Experimentally, Ag (Fm-3m) has a shear modulus of 28 GPa (fcc), a Young's modulus of 82.7 GPa (fcc), a Poisson's ratio of 0.38 (fcc) and a longitudinal speed of sound of 3.6 km/s (isotropic). Calculations on fcc metallic silver with PBEsol yield a density of states within about 0.2 eV of the Fermi level of 0.262 states/eV per atom, a mean Fermi velocity of 14.18 10⁵ m/s, a shear modulus (Hill average) of 35.18 GPa, a Young's modulus (Hill average) of 96.07 GPa, a Poisson's ratio (Hill average) of 0.366 and a longitudinal speed of sound in a polycrystal of 3.929 km/s.
With WC, we obtain for MgAg2Zn in P4/mmm a density of states within about 0.2 eV of the Fermi level of 0.259 states/eV per atom.
With TASK, we obtain for Cd₃SSeTe in Imm2, #44 a density of states within about 0.2 eV of the Fermi level of 0.064 states/eV per atom.
Calculations on PtAu in R3̄m, #166 with LDA yield a density of states within about 0.2 eV of the Fermi level of 0.600 states/eV per atom and a mean Fermi velocity of 6.432 10⁵ m/s.
Calculations on ThFe₂Si₂ in I4/mmm, #139 with r²SCAN+rVV10 yield a density of states within about 0.2 eV of the Fermi level of 0.596 states/eV per atom.
With BLYP, we obtain for Fe₂C (diiron carbide) in I4/mcm, #140 (at 12 GPa) a density of states within about 0.2 eV of the Fermi level of 0.821 states/eV per atom, a spin polarisation near the Fermi level of -30.44 % and a largest spin moment on one atom of 1.642 μB.
Calculations on Sn₃HgSTe₃ in R3m, #160 with r2SCAN yield a density of states within about 0.2 eV of the Fermi level of 0.256 states/eV per atom.
Calculations on hcp aluminium in P6₃/mmc, #194 (-1.6% uniaxial strain along [0001]) with HSE12s yield a density of states within about 0.2 eV of the Fermi level of 0.361 states/eV per atom and a mean Fermi velocity of 16.63 10⁵ m/s.
With WC, we obtain for Sc₆In₂N in Fm3̄m, #225 a density of states within about 0.2 eV of the Fermi level of 0.958 states/eV per atom.
With HSE06, we obtain for Cr₂PdTe₆ in P3̄1m, #162 a density of states within about 0.2 eV of the Fermi level of 0.287 states/eV per atom, a spin polarisation near the Fermi level of 11.57 % and a largest spin moment on one atom of 3.136 μB.
With rev-vdW-DF2, we obtain for NbCdI4 in C2/m (+1.5% shear strain between [001] and [010]) a density of states within about 0.2 eV of the Fermi level of 0.711 states/eV per atom, an energy relative to the unstrained cell of 0.407 meV/atom and a shear stress of 0.258 GPa.
With rMS-RPBEl, we obtain for FeB-type TiSi in Pnma a density of states within about 0.2 eV of the Fermi level of 0.290 states/eV per atom.
With r²SCAN+rVV10, we obtain for Zr₂C₃ in Cmcm, #63 (on the lattice of Zr2B3) a density of states within about 0.2 eV of the Fermi level of 0.257 states/eV per atom.
Calculations on Ta₃MoN₂ in P3m1, #156 with optB88-vdW yield a density of states within about 0.2 eV of the Fermi level of 0.525 states/eV per atom.
With HSE06, we obtain for Sc₂IrCu in Fm3̄m, #225 a density of states within about 0.2 eV of the Fermi level of 0.432 states/eV per atom, a mean Fermi velocity of 5.988 10⁵ m/s, a shear modulus (Hill average) of 48.97 GPa, a Young's modulus (Hill average) of 130.7 GPa, an elastic constant C11 of 180.7 GPa and an elastic constant C12 of 107.4 GPa.
Calculations on ordered InSn₀.₅Ge₀.₅Te₂ in P2/m, #10 with HSE06 yield a density of states within about 0.2 eV of the Fermi level of 0.352 states/eV per atom.
Calculations on PtCo₃ in Pm3̄m, #221 (-0.8% biaxial strain in the (110) plane) with r2SCAN yield a density of states within about 0.2 eV of the Fermi level of 0.795 states/eV per atom, a mean Fermi velocity of 3.733 10⁵ m/s, a spin polarisation near the Fermi level of -65.75 % and a largest spin moment on one atom of 2.058 μB.
With r2SCAN, we obtain for MnCu₅ in Cmmm, #65 a density of states within about 0.2 eV of the Fermi level of 0.351 states/eV per atom, a spin polarisation near the Fermi level of -15.02 %, a shear modulus (Hill average) of 53.63 GPa, a Young's modulus (Hill average) of 143.2 GPa, a largest spin moment on one atom of 4.006 μB and a Poisson's ratio (Hill average) of 0.335.
With r2SCAN, we obtain for Pd₄Pt₃ in Imm2, #44 a density of states within about 0.2 eV of the Fermi level of 1.811 states/eV per atom.
Calculations on BaRhSeO₆ in P312, #149 (on the lattice of BaRhTeO6) with optPBE-vdW (remark: doubtful: the average over energy may be far from the value at the Fermi level itself, and can even change the other way) yield a density of states within about 0.2 eV of the Fermi level of 0.550 states/eV per atom.
With r²SCAN+SOC, we obtain for V2WSi6 in C222 (+2% uniaxial strain along [001]) a density of states within about 0.2 eV of the Fermi level of 0.476 states/eV per atom, an energy relative to the unstrained cell of 6.573 meV/atom and a uniaxial stress, positive in tension of 7.780 GPa.
Calculations on Ti₄PbC₂Se in P6̄m2, #187 with PBEsol yield a density of states within about 0.2 eV of the Fermi level of 0.460 states/eV per atom.
With LDA, we obtain for TiGa7 in Fm-3m (+1% biaxial strain in the (001) plane, other dimensions held) a density of states within about 0.2 eV of the Fermi level of 0.552 states/eV per atom.
With SOGGA11, we obtain for orthorhombic tricopper germanide (+2% uniaxial strain along [100], other dimensions held) a density of states within about 0.2 eV of the Fermi level of 0.281 states/eV per atom.